DFT results

DFT-PBE predicts that GeZrO3 (Pm-3m) has a lowest optical phonon at the zone centre (negative if imaginary) of -231.6 cm⁻¹.
DFT-PBEsol predicts that MoReS6 (P4/m) has a lowest optical phonon at the zone centre (negative if imaginary) of 54.81 cm⁻¹.